HISS gives a (110)-oriented Sc5Ru4Rh surface in P4/mmm (4.5 Å film) a work function φ of 3.42 eV.
DFT (r2SCAN) gives a (100)-oriented HfNiGe2 surface in Pmn21 (3.9 Å film) a mean density of states in a window of roughly ±0.2 eV centred on EF of 0.344 states/eV per atom.
hybrid DFT (HSE06) gives Sr6As2PAt3 in C2/m an E_form of -1.65 eV per atom.
hybrid DFT (HSE06) gives a slab model of the (010) surface of Co5NiGa6 (about 12 Å thick ({110} on the underlying cubic axes), with Rh for the outermost Co) a calculated bandgap of 0.00 eV.